Computed values

ωB97X-D3(BJ) gives the exit-channel complex of the gas-phase GaF₃ + SiCl(CH₃)₃ → GaClF₂ + SiF(CH₃)₃ ligand exchange (spin singlet) a Ga-F distance (bond that the reaction breaks) of 2.02 Å, a Ga-F Mayer bond order (bond that the reaction breaks) of 0.35, a Si-Cl distance (bond that the reaction breaks) of 4.88 Å, a Si-Cl Mayer bond order (bond that the reaction breaks) of 0.00, a Ga-Cl distance (bond that the reaction forms) of 2.12 Å and a Ga-Cl Mayer bond order (bond that the reaction forms) of 1.15.
ωB97X-D3(BJ) gives an intermediate in the gas-phase formation of Ta(CH₃)F₄ and Ga(CH₃)₂F from TaF₅ and Ga(CH₃)₃ via ligand exchange (singlet, with both the reactant and the product bonds) a Ga-F distance (bond that the reaction forms) of 2.02 Å and a Ga-F Mayer bond order (bond that the reaction forms) of 0.34.
ωB97X-D3(BJ) predicts that an intermediate of the gas-phase ligand exchange NbF5 + Ga(CH3)3 → Nb(CH3)F4 + Ga(CH3)2F (singlet, with both the old and the new bonds) has a Ga-F distance (bond that the reaction forms) of 2.00 Å and a Ga-F Mayer bond order (bond that the reaction forms) of 0.35.